Simulation summary

* Mg3Pt3Al2 (P63/mcm), Pb substituting for Mg, 1 in 12: r2SCAN meta-GGA substitution energy E<sub>sub</sub> 1.07 eV